Calculated properties

Q: What does ωB97M-V/SMD//B3LYP-D4 give for the third transition state in the aqueous cleavage of the Sn-O bond of Sn(OH)3-OSn(OH)2CH3 (a cluster model of a tin-oxo resist) by HF2⁻ (3 further explicit waters, etchant at 1 mol/L, a path on which the metal first binds the new group; at this point: Sn-O breaks)?
A: The Sn–O(leaving group) Wiberg bond index is 0.06, the charge of the central Sn in Knizia's intrinsic atomic orbital scheme is 2.00 e and the net atomic charge of the leaving O from IAO population analysis is -0.89 e.

Task: estimate the HSE06 result for Pt on Ga's site in wurtzite GaN [P63mc] (charge +2, spin 1/2, about Cs symmetry, nucleus: N with 3 Ga at 1.97 to 2.02 Å and 1 Pt at 1.98 Å, 1.98 Å from the atom with the most spin, mean of 2 alike).
Answer: isotropic ¹⁴N hfcc 16.8 MHz, ¹⁴N anisotropic hyperfine constant b (A∥ = a + 2b) 10.9 MHz, ¹⁴N NQCC 2.46 MHz, asymmetry of the EFG tensor 0.18, local spin population from Voronoi analysis 0.196 electrons and atomic s spin population ρs (PAW sphere) 0.008 electrons

Task: estimate the r2SCAN+rVV10 result for an O atom (in C5H7O2; bonded to C, and to Rh of the surface) of the adsorbed product of the step Cu(acac)2 → Cu(acac)* + acac* on Rh(111) (clean surface) (1.01 nm⁻² coverage) (remark: the product may have lower forms).
Answer: r(O-C) 1.31 Å, O–Rh(surf) bond length 2.05 Å and vertical distance above the highest heavy atom of the adsorbate-free surface 2.1 Å

Q: What does r2SCAN give for a Ga atom (bonded to 4 O; to 5 O without the defect; 3.33 Å from the defect) at interstitial H (charge +1; as a hydroxyl; nearest metals Ga at 2.5 Å, In at 2.6 Å, Ga at 2.6 Å, Ga at 2.7 Å and In at 2.8 Å) in amorphous oxide of In and Ga in the atomic ratio 1:5 (remark: not checked against measurements; a learned potential made the glass; without the cell's charged background, about 0.2 eV higher per unit of positive charge; with the core hole its sign may differ)?
A: The initial-state contribution to the Ga 1s binding energy shift from the average over Ga atoms in the defect-free film is 0.74 eV and the initial-state Ga 1s core-level binding energy shift relative to the same atom in the defect-free structure is 0.19 eV.

Q: What does harmonic transition-state theory on r2SCAN+rVV10//rev-vdW-DF2 give for the reaction Ir(C2H4)2(acac)* → Ir(C2H4)2* + acac* on Ir(111) precovered with 11.2 Al per nm² (1.61 nm² cell, acac: acetylacetonate) (remark: the same calculation in rev-vdW-DF2 missed its lab check on clean surfaces' barriers; the surface itself rearranges; the search may have missed a lower arrangement of the layer; DFT didn't follow the whole path; may be too fast, as any rise to the separated fragments isn't counted)?
A: The base-10 logarithm of the reactive sticking coefficient at 300 °C is 0.0.

Task: estimate the HSE06 result for Ir incorporated on the Si sublattice in 4H-carborundum [P63mc] (4H polytype, charge -1, spin 1, on the hexagonal site of Si, about Cs symmetry, nucleus: Ir with 4 C at 2.01 to 2.08 Å, part of the defect and with the most spin) (remark: transition-metal guests' couplings missed their lab check; the ground state is unsure; much of the isotropic part may be the PAW potential's error; the PAW potential made test molecules' isotropic parts too large; the orbital term is left out, and may be large; the isotropic part lacks core polarization; in a test radical the isotropic part was over 25% off the all-electron value).
Answer: iridium-193 hyperfine tensor eigenvalue closest to zero -10.3 MHz, intermediate-magnitude principal value of the ¹⁹³Ir hyperfine tensor -22.4 MHz and principal value of A(¹⁹³Ir) with the largest magnitude -56.0 MHz

Q: What does PBEsol on r2SCAN geometries give for one impact of a neutral 50 eV Ar atom on free-standing SLG (incidence angle 75° from the surface normal, impact parameters 1.77 and 1.39 Å to two top-layer C atoms, slab at 0 K, at peak force on the projectile) (remark: not checked against measurements; one trajectory, not a mean)?
A: The potential energy with respect to the substrate at rest and the projectile at infinite separation is 2.87 eV.

Q: What does RPBE ΔSCF on r2SCAN+rVV10 geometries give for an O atom (bonded to C, and to Co of the surface; one of 3 alike) of intact adsorbed W(CO)6 on Co(0001) (clean surface) (1.19 nm⁻² coverage) (remark: its lab check passed, but had no case like this; at best metastable, as a reacted form is lower)?
A: The O 1s core-level binding energy relative to EF (calibrated against one experimental peak) is 531.27 eV.

Task: estimate the PBEsol result for the band of the symmetric Si-O stretch of O bonded to C and Si (mixed with the skeletal bend at Si bonded to C and three O; one mode per cell) at the reacting site after the step O-H* + SiPh(OMe)3 → O-SiPh(OMe)2* + MeOH on hydroxylated α-cristobalite SiO2(101) (single silanols, 4.9 OH/nm²) (in-plane cell area of 1.6 nm²) (remark: such values missed their lab check in r2SCAN+rVV10; another conformer than in r2SCAN+rVV10; the product may have lower forms).
Answer: vibrational frequency in the harmonic approximation 767 cm-1

Task: estimate the DD-PBE0 on HSE06 geometries result for a complex of Li incorporated on the Al sublattice and Mg incorporated on the Al sublattice in wurtzite aluminium nitride [P63mc] (charge -1, spin 1, about Cs symmetry, nucleus: Al with 4 N at 1.84 to 1.90 Å, 3.87 Å from the atom with the most spin, mean of 2 alike) (remark: the isotropic part lacks core polarization).
Answer: isotropic component of the aluminum-27 hyperfine interaction -13.2 MHz and ²⁷Al dipolar hyperfine coupling b (A∥ = a_iso + 2b) 0.58 MHz

Q: What does r2SCAN give for an O atom (bonded to 1 In and 2 Ga; 3.97 Å from the defect) at interstitial H (charge +1; as a hydroxyl; nearest metals Ga at 2.5 Å, Zn at 2.6 Å, Zn at 2.8 Å, In at 2.9 Å and In at 2.9 Å) in amorphous oxide with a metal composition of In:Ga:Zn = 2:3:1 (remark: such values missed their lab check; a learned potential made the glass)?
A: The ¹⁷O quadrupole coupling C_Q (eQV_zz/h) is 4.98 MHz and the asymmetry ηQ of the quadrupole coupling tensor is 0.38.

Q: What does PBE0-D3(BJ)//ωB97X-D3(BJ) give for the gas-phase ion-pair formation e⁻ + IrCp(NCMe) → Ir(NCMe)⁺ + Cp⁻ + e⁻ (NCMe: acetonitrile) (remark: not checked against measurements)?
A: The thermodynamic threshold (T = 0 K) is 9.90 eV.

Task: estimate the LAK on r2SCAN geometries result for an In atom (bonded to 5 O at 2.05 to 2.19 Å) in amorphous In-Ga-Zn oxide (In:Ga:Zn = 10:1:1) (defect-free, quenched sample 5) (remark: such values missed their lab check, which had only other elements; a learned potential made the glass; the sign means little, as η is near 1).
Answer: ¹¹⁵In quadrupolar coupling constant C_Q 195 MHz

Task: estimate the RPBE//r2SCAN+rVV10 result for the reaction O-H* + [Cu(iPr-amd)]2 → O-Cu2(iPr-amd)* + HiPr-amd (first ligand exchange; iPr-amd = N,N'-diisopropylacetamidinato) on α-phase Al2O3(0001) surface after hydroxylation, with an areal density of bridging OH of 15.3 nm⁻² (A = 1.37 nm² per surface cell) (remark: not checked against measurements).
Answer: adsorption energy before reaction (negative if bound) 1.29 eV, reaction energy ΔE, separated reactants → separated products 0.75 eV, reaction energy at the most stable site found, from separated reactants to separated products 0.69 eV, reaction energy to the adsorbed product state, referenced to the separated reactants, before desorption 2.64 eV and energy cost of desorbing the gaseous product from the surface -1.89 eV

Q: What does r2SCAN give for Cr migration by the vacancy mechanism in MoSi2 [I4/mmm] (on Mo's site, paired with a vacancy of Mo)?
A: The Bader charge on Cr at the saddle point is 0.42 e, the magnetic moment of Cr at the transition state is 0.04 μ_B, the saddle-point relaxation volume is 3.1 Å3, the d_min(Cr-Si) at the TS is 2.46 Å and the d_min(Cr-Mo) at the TS is 3.12 Å.

Task: estimate the RPBE ΔSCF on r2SCAN+rVV10 geometries result for a surface Ta atom (bonded to 10 Ta, and to 3 C of the adsorbate; 0.1 Å below the adsorbate-free surface's top heavy atom) beside reacted hexafluorobutadiene (split into 4 × F (on Ta) and C4F2 (on Ta)) on Ta(110) (clean surface) (0.81 nm⁻² coverage) (remark: its lab check passed, but had no case like this; other products may be lower).
Answer: Ta 4f7/2 core-level binding energy relative to EF (calibrated against one experimental peak) 21.92 eV and XPS chemical shift of Ta 4f7/2 from the substrate component 0.35 eV

Q: What does DD-PBE0 on HSE06 geometries give for a complex of Cl incorporated on the O sublattice and Sc incorporated on the Zr sublattice in monoclinic zirconium(IV) oxide [P21/c] (charge -1, spin 1/2, on the O site with 3 Zr at a mean 2.09 Å, about C1 symmetry, nucleus: Zr with 6 O at 2.11 to 2.28 Å and 1 Cl at 2.44 Å, with the most spin) (remark: not checked against measurements)?
A: The quadrupolar coupling constant of ⁹¹Zr is -20.9 MHz.

Task: estimate the PBEsol result for wurtzite Al0.67Sc0.33N with Zn on 2.08% of the cation sites and Hf on 2.08% of the cation sites (stress-free, one quasi-random Al30Sc16HfZnN48 cell, uniform polarization reversal through the layered hexagonal structure) (remark: not checked against measurements).
Answer: ΔEsw (switching barrier) 44.8 meV per formula unit, energy of the polarization-reversed state with respect to the starting state, for a fixed dopant arrangement 6.0 meV per formula unit and Ps along c (ΔP/2) 105.3 μC/cm2

Task: estimate the result of a mean-field microkinetic model on r2SCAN+rVV10//rev-vdW-DF2 (worse than guessing on published processes) for thermal ALD of CuAl2 on Al/Cu-terminated θ-CuAl2(101) from Cu(hfac)2, then AlH(CH3)2 (doses: 10 Pa for 2 s then 100 Pa for 10 s, with 5 s purges, hfac: hexafluoroacetylacetonate) (remark: this model missed its lab check; the precursor already loosens a ligand as it lands; the model has no sink for the precursor's carbon, so any that stays limits growth; saturation is unsure, as dense layers rebuild the surface; the cycles deposit an excess of the co-reactant's metal, off the film's composition, with solid Al2O3 favoured; the co-reactant alone keeps depositing its own metal; not yet steady).
Answer: net Al loading per cycle at T = 400 °C 1.3e+06 atoms/nm² and net Cu loading per cycle at T = 400 °C 0.37 atoms/nm²

Task: estimate the binary-encounter-Bethe (BEB) theory on G0W0 levels//ωB97X-D3(BJ) result for gaseous HfCl3(NMe2) (name: trichloro(dimethylamido)hafnium) (remark: not checked against measurements).
Answer: total electron impact ionisation cross-section at 10 eV 0.0649 Å², total electron impact ionisation cross-section at 12 eV 0.399 Å², total electron impact ionisation cross-section at 15 eV 3.13 Å², total electron impact ionisation cross-section at 20 eV 8.51 Å², total electron impact ionisation cross-section at 30 eV 15.8 Å² and total electron impact ionisation cross-section at 50 eV 21.4 Å²

Q: What does HISS give for interstitial H near the interface of SiO2 on 4H-SiC(11-20) (2.2 Å into the amorphous SiO2 from interface 1, bonded to 1 O at charge +1, bonded to 1 O at charge -1) (remark: one site in one model; includes a wider rearrangement of the stack; the defect moves or rebonds away from this site; the H stays a proton, with its electrons on the stack's own atoms; its depth differs with its charge; the same calculation in HSE06 missed its lab check)?
A: The effective correlation energy U_eff at charge state 0 is -1.71 eV.

Q: What does HSE06//r2SCAN+rVV10 give for initially clean rutile GeO2(110) with 3.7 adsorbed HF molecules per nm² (surface area of 1.07 nm² per cell) (remark: sensitive to the slab's thickness)?
A: The vacuum-level shift ΔE_vac from the unmodified surface, with the slab-interior potential as reference is -0.20 eV.

Q: What does PBEsol give for the band of the Hf-O stretch of O bonded to Hf and two Zn (mixed with the symmetric Zn-O stretch of O bonded to Hf and two Zn; one mode per cell) at the reacting site before the step O-HfCl3* + H2O → O-HfCl2(OH)* + HCl (earlier: HfCl4 binds at O-H and loses Cl as HCl) on amorphous InGaZnO4 surface carrying 6.9 × 10¹⁴ OH/cm² (in-plane cell area of 1.2 nm²) (remark: such values missed their lab check in r2SCAN+rVV10; one small patch, and a learned potential made the glass; other bonds also changed, which the equation doesn't show)?
A: The vibrational frequency in the harmonic approximation is 689 cm-1.

Q: What does r2SCAN give for a near-interface hydrogen interstitial in Al2O3/4H-SiC(0001) (0.4 Å into the amorphous Al2O3 from interface 2, the C face, (000-1), of 4H-SiC against Al2O3, bonded to 1 C at charge +1, bonded to 1 C at charge -1, Fermi level at the VBM of 4H-SiC, against H2 molecules) (remark: one site in one model; not checked against measurements)?
A: The E_form(q = +1) is -0.92 eV.

Q: What does r2SCAN+rVV10 give for an F atom (bonded to Zn of the surface) of reacted ClF3 (split into ClF2 (on O and Zn) and F (on Zn)) on fluorinated w-ZnO(10-10), 11.9 F nm⁻² (0.75 nm⁻² coverage) (remark: the surface is metastable, as it has a lower form; other products may be lower)?
A: The F–Zn(surf) bond length is 1.84 Å and the vertical distance above the highest heavy atom of the adsorbate-free surface is 0.9 Å.

Task: estimate the PBEsol result for hexagonal tungsten monocarbide (WC) [P-6m2] (WC-type phase, under pure shear stress on (11-22) along [11-2-3]).
Answer: τ_true(γ = 21%) 51.8 GPa, τ_true(γ = 24.5%) 55.9 GPa, τ_true(γ = 28%) 58.0 GPa, τ_true(γ = 31.5%) 57.5 GPa and τ_true(γ = 35%) 49.4 GPa

Task: estimate the LAK on r2SCAN geometries result for an In atom (bonded to 5 O; 3.42 Å from the defect) at interstitial H (charge -1; as a hydroxyl; nearest metals Zn at 2.5 Å, Zn at 2.6 Å, Zn at 2.6 Å, In at 2.7 Å and In at 2.8 Å) in amorphous oxide of In and Zn in the atomic ratio 2:1 (remark: such values missed their lab check, which had only other elements; a learned potential made the glass; it may ionize in a larger cell; metals trap two of the electrons, and in HSE06 such forms are almost never as stable as charge +1).
Answer: ¹¹⁵In quadrupolar coupling constant C_Q -212 MHz

Task: estimate the r2SCAN result for an O vacancy with added H near the Al2O3/In-terminated InP(001) interface (0.1 Å into the amorphous Al2O3 from interface 1, the upper cation-terminated (001) face of InP against Al2O3) (remark: one site in one model; includes a wider rearrangement of the stack; the passivant doesn't stay bonded at the defect; a nearby site is lower; a lower state of another sort isn't counted; not checked against measurements).
Answer: passivation energy referenced to molecular H2 (negative = exothermic, EF at mid-gap of InP) -1.01 eV

Q: What does HSE06 on r2SCAN+rVV10 geometries give for CaTiO3 perovskite with 1 W on Ti sites and 1 calcium vacancy per 8 f.u. (energetically preferred among sampled configurations, mechanically free, P1 structure) (remark: not checked against measurements)?
A: The computed energy band gap is 3.5 eV.

Task: estimate the r2SCAN result for an O atom (bonded to 1 In and 2 Ga; 3.23 Å from the defect) at an O vacancy (charge 0; the missing O was bonded to 1 In and 2 Zn; nearest metals Zn at 1.6 Å, Zn at 1.6 Å, In at 2.1 Å, Zn at 2.8 Å and In at 3.0 Å) in amorphous oxide with a metal composition of In:Ga:Zn = 1:1:2 (remark: not checked against measurements; a learned potential made the glass; with the core hole its sign may differ).
Answer: initial-state contribution to the O 1s binding energy shift from the average over O atoms in the defect-free film 0.22 eV and initial-state O 1s core-level binding energy shift relative to the same atom in the defect-free structure -0.01 eV

Task: estimate the HSE06 on r2SCAN geometries result for an O atom (bonded to 3 Ga; 3.75 Å from the defect) at an O vacancy holding two H (charge 0; as two H on metals; the missing O was bonded to 3 Ga; nearest metals Ga at 2.1 Å, Ga at 2.3 Å, Ga at 2.9 Å, Zn at 3.0 Å and Ga at 3.2 Å) in amorphous In-Ga-Zn oxide (In:Ga:Zn = 1:4:1) (remark: such values missed their lab check; a learned potential made the glass; includes a lasting rearrangement of the glass).
Answer: ¹⁷O quadrupole coupling C_Q (eQV_zz/h) 5.47 MHz

Q: What does r2SCAN ΔSCF on r2SCAN+rVV10 geometries give for a Cl atom (bonded to 2 Y of the surface) of reacted MoO2Cl2 (split into ClMoO2 (on O and Y) and Cl (on Y)) on hydroxylated bixbyite Y2O3(111) surface with 3.1 bridging OH groups per nm² (0.52 nm⁻² coverage) (remark: not checked against measurements; other products may be lower)?
A: The Cl 2p3/2 core-electron binding energy shift (ΔCEBE) relative to Cl bound to Mo in an isolated MoO2Cl2 molecule is -4.71 eV, the ΔBE_initial(Cl 2p3/2) vs. Cl bonded to Mo in MoO2Cl2(g) is -3.70 eV and the final-state contribution to the Cl 2p3/2 core-level shift relative to Cl bonded to Mo in gas-phase MoO2Cl2 is -1.01 eV.